Calculated properties

tetragonal BiOI (space group P4/nmm, #129) by optB88-vdW => calculated energy gap 1.6 eV [measured: band gap 1.75 eV (tetragonal matlockite (PbFCl type))]